Computed values

1. Cs2Np2VSe6 (space group C2/m): r²SCAN+rVV10 band centre from the valence band top (filled shells, V 3d) -0.95 eV, electrons per atom (filled shells, Se 4p) 4.6, band centre from the valence band top (filled shells, Se 4p) -2.48 eV
2. Pa2IBr8 (space group C2/m): r²SCAN+rVV10 band centre from the valence band top (filled shells, Br 4p) -3.08 eV
3. CaCeAs2 (space group R-3m): r²SCAN+rVV10 band centre from the valence band top (filled shells, As 4p) -1.26 eV
4. KCdPS4 (space group P21/m): r²SCAN+rVV10 band centre from the valence band top (filled shells, S 3p) -2.19 eV
5. YAgTeS (space group R-3m): r²SCAN+rVV10 band centre from the valence band top (filled shells, Te 5p) -2.43 eV, electrons per atom (filled shells, S 3p) 4.7, band centre from the valence band top (filled shells, S 3p) -2.99 eV
6. Li2AgNpCl8 (space group P-1): r²SCAN+U band centre from the valence band top (filled shells, Cl 3p) -2.00 eV
7. Rb2CaPaSe4 (space group P2/m): r²SCAN+rVV10 band centre from the valence band top (filled shells, Se 4p) -2.77 eV
8. Cd2GeP4 (space group Pnma): DFT (r2SCAN) band centre from the valence band top (filled shells, P 3p) -3.53 eV
9. SrThAs2 (space group R-3m): r²SCAN+rVV10 band centre from the valence band top (filled shells, As 4p) -1.40 eV
10. ScPSe2S2 (space group P-1): r²SCAN+rVV10 band centre from the valence band top (filled shells, S 3p) -2.69 eV
11. Cs3Ba2UTe6 (space group C2/m): r²SCAN+rVV10 band centre from the valence band top (filled shells, U 5f) -0.50 eV, electrons per atom (filled shells, Te 5s) 1.8, band centre from the valence band top (filled shells, Te 5s) -9.54 eV, electrons per atom (filled shells, Te 5p) 4.9, band centre from the valence band top (filled shells, Te 5p) -1.01 eV
12. Cs3LiNp3Se8 (space group R-3m): r²SCAN+rVV10 band centre from the valence band top (filled shells, Se 4p) -1.70 eV
13. CsSn5Cl11 (space group C2/m): r²SCAN+rVV10 band centre from the valence band top (filled shells, Cl 3p) -2.66 eV
14. CuAl2Se3I (space group Cm): r²SCAN+rVV10 band centre from the valence band top (filled shells, I 5p) -3.20 eV
15. Pm2TeS2 (space group P-3m1): r²SCAN+rVV10 band centre from the valence band top (filled shells, S 3p) -2.47 eV
16. RbNa2NpI6 (space group R3): r²SCAN+U band centre from the valence band top (filled shells, I 5p) -1.55 eV